First-principles data

Compound & System & Method & Remark & Co 2p3/2 binding energy (referenced to the Fermi level, calibrated to one measured line) [eV] \\
\hline
adsorbate-free (111) surface of CoSi2 with Si/Co/Si as its top three atomic layers & surface Co atom (bonded to 7 Si, and to S of the adsorbate; 0.2 Å below the adsorbate-free surface's top heavy atom) beside intact adsorbed SOCl2, adsorbed at a surface density of 0.91 × 10¹⁴ per cm² & PBEsol ΔSCF on r2SCAN+rVV10 geometries & its lab check passed, but had no case like this; its calibration, in a metal, may not carry over; at best metastable, as a reacted form is lower & 778.70 \\
adsorbate-free Co(0001) & surface Co atom (bonded to 9 Co, and to C of the adsorbate; 0.1 Å above the adsorbate-free surface's top heavy atom; one of 3 alike) beside reacted GaEt3 (split into C4H10Ga (on Co) and C2H5 (on Co)), adsorbed at a surface density of 1.19 × 10¹⁴ per cm² & RPBE ΔSCF on r2SCAN+rVV10 geometries & its lab check passed, but had no case like this; its calibration, in a metal, may not carry over; other products may be lower; about the mean of a spin-split line & 778.18 \\